{"formula": "chalcopyrite CuAlTe2", "xc": "DFT (PBEsol)", "formation enthalpy [eV per atom]": -0.3}
{"formula": "RuO4", "sg": "C2/c, #15", "case": "at p = 6 GPa", "xc": "r²SCAN+D3(BJ)", "average volume per atom [A^3/atom]": 12}
{"formula": "pyrite-type RuS2", "sg": "Pa-3, #205", "case": "relaxed from P1", "xc": "LDA (VWN)", "remark": "doubtful: it includes the strain energy of another functional's geometry", "relative energy (pyrite phase = 0) [meV/atom]": 0.040}
{"formula": "LaRu3As2", "sg": "P6/mmm, #191", "case": "-0.8% isotropic strain within the (0001) plane", "xc": "DFT (PBEsol)", "average volume per atom [A^3/atom]": 17}
{"formula": "ZrTiS2Se2", "sg": "Pm, #6", "case": "+2.4% isotropic strain within the (100) plane", "xc": "PBE+D3(BJ)", "longest Se–neighbour distance in the first coordination sphere [Å]": 2.698, "ε⊥ (normal to the (100) plane) [%]": -1.192}
{"formula": "GeSSe", "case": "two-dimensional crystal", "xc": "DFT (PBE)", "mean in-plane stiffness (2D Young's modulus) [N/m]": 71.53}
{"formula": "Mg2Zn3S4Se", "sg": "R3m", "xc": "rev-vdW-DF2", "average volume per atom [A^3/atom]": 22}
{"formula": "SbNbS4", "sg": "P-6m2, #187", "xc": "rVV10", "a [Å]": 3.502, "c [Å]": 12.33, "density [g/cm³]": 4.350, "average nearest-neighbor distance ⟨dNN⟩ [Å]": 2.607}